DFT results

IGZO in #160, B substitutional on Zn, ordered host, 1×10²⁰ defects per cm³ in charge state +1, excluding free-carrier scattering by r2SCAN + T-matrix and Boltzmann transport (remark: this method missed its lab check on dopants that give free carriers; the real, disordered material conducts heat much less well) -> mean phonon-defect scattering rate from the mass change alone (1.5 THz) 0.32 ns⁻¹